First-principles data

FeP4O11 [P-1] / r²SCAN+U (remark: the magnetic order is undecided) / net magnetization: 0.0 μB/atom
KMgP [P4/nmm] / r²SCAN+rVV10 / net magnetization: 0.0 μB/atom
C2Ti3Zn MAX phase / DFT (PBEsol) / net magnetization: 0.0 μB/atom
rhombohedral GeSe [R3m] / r²SCAN+rVV10 / net magnetization: 0.0 μB/atom
Mn4NdO12SmSr2 [Cm] / r2SCAN meta-GGA (remark: 4f moments left out) / net magnetization: 0.7 μB/atom
olivine FeO4P [Pnma] / r²SCAN+U / net magnetization: 0.0 μB/atom
Ca2FeH6 [Fm-3m] / r²SCAN+rVV10 / net magnetization: 0.0 μB/atom
Cu2MoO5 [C2/m] / r²SCAN+U (remark: the magnetic order is undecided) / net magnetization: 0.1 μB/atom